compound, space group, system, experimental value, method, remark, result
Ta2Pd, Fmmm, -, -, PBEsol+DMFT, -, calculated band-gap energy 0.00 eV
Al₂Mn₂V₃(101̄1) surface, R3̄m, 3.5 Å film, -, PBEsol, -, electron work function 4.11 eV
RuRh7, Fm-3m, "neutral Rh vacancy (next to 10 Rh and 2 Ru), 32-atom cell", -, r2SCAN, -, electronic density of states near the Fermi level (within about 0.4 eV) 1.300 states/eV per atom
Zn₄HgMgS₆, P3m1, -, -, PBEsol+D3(BJ), -, calculated largest eigenvalue gap in the neighborhood of the Fermi level 1.087 eV; calculated highest occupied to lowest unoccupied eigenvalue gap 1.087 eV
NaKO, Cmmm, -, -, optB88-vdW, -, enthalpy of mixing ΔH_mix from the P42/mnm end members K₂O and Na₂O 11.54 meV/atom
Ir₅Ta, Cmmm, -, -, PBEsol, -, bulk modulus B 359 GPa
InZn₃CuS₅, P1, "Ga(In) (site 1 of 2), 1 in 4", -, HISS, -, calculated largest eigenvalue gap in the neighborhood of the Fermi level 2.965 eV; calculated highest occupied to lowest unoccupied eigenvalue gap 2.965 eV
Tc2P3, C2/m, "(100) surface, 20.4 Å film", -, rVV10, -, electron work function 5.25 eV
Cu₂CaGe(101̄0) surface, P6₃/mmc, 7.1 Å film, -, r2SCAN+SOC, doubtful: it includes the strain energy of another functional's geometry, γ_surf 1.25 J/m2
6H-ZnS, P6₃mc, "Sb(Zn) (site 2 of 3), 1 in 18", "undoped ZnS (6H, P63mc): band gap 3.84 eV", CAM-B3LYP, -, calculated largest eigenvalue gap in the neighborhood of the Fermi level 4.110 eV; calculated highest occupied to lowest unoccupied eigenvalue gap 4.110 eV; total spin moment per cell 1 μB; largest on-site spin moment 0.390 μB
Al₇P₄As₃, Cm, "V(Al)⁰ (site 4 of 7), 42-atom cell", -, LDA, "doubtful: the moment doesn't fit the electron count, so bands are partly filled on this k-mesh", calculated largest eigenvalue gap in the neighborhood of the Fermi level 1.080 eV; calculated highest occupied to lowest unoccupied eigenvalue gap 0.000 eV
GaCuTa₄, P4/mcc, "Ta(Cu)⁰, 24-atom cell", -, HSE06, -, electronic density of states near the Fermi level (within about 0.4 eV) 0.496 states/eV per atom
AlPtCoTi, R3m, "V(Ti)⁰, 32-atom cell", -, r2SCAN, "doubtful: the moment doesn't fit the electron count, so bands are partly filled on this k-mesh", total spin moment per cell 0.961 μB; largest on-site spin moment 1.740 μB
Li₃PSO₃, Cm, -, -, RPA@r2SCAN, doubtful: it includes the strain energy of another functional's geometry, enthalpy of mixing ΔH_mix from the I4̄2m end members Li₃PO₄ and Li₃PS₄ 67.18 meV/atom
MoHf₃C₂Si₂, P3m1, "V(C)⁰ (next to 6 Hf), 32-atom cell", -, r2SCAN+D3(BJ)+SOC, -, electronic density of states near the Fermi level (within about 0.4 eV) 0.351 states/eV per atom
BiSrBaCl, Cm, -, -, HSE06, -, electron band mass 0.23 mₑ